{"formula": "gas-phase ion-pair formation e⁻ + SnH3(NHMe) → SnH2(NHMe)⁺ + H⁻ + e⁻", "xc": "r²SCAN-D4//ωB97X-D3(BJ)", "remark": "not checked against measurements", "0 K thermochemical threshold energy [eV]": 9.03}
{"formula": "Al2Pt(111) slab", "sg": "Fm-3m", "case": "outer planes as cut: Al/Pt/Al/Al at depths of 0.0/0.9/1.7/3.4 Å", "xc": "RPBE//rev-vdW-DF2", "remark": "not checked against measurements", "E_surf [J/m^2]": 1.1}